First-principles data

HSE06 on r2SCAN geometries predicts that a Ga atom (bonded to 4 O at 1.81 to 1.90 Å) in a-InGaZnO4 cooled at a rate of 3 × 10¹² K/s (sample 4, generated by quenching, no defect introduced) (remark: such values missed their lab check; a learned potential made the glass; the sign means little, as η is near 1) has a ⁷¹Ga QCC (C_Q) of -26.3 MHz.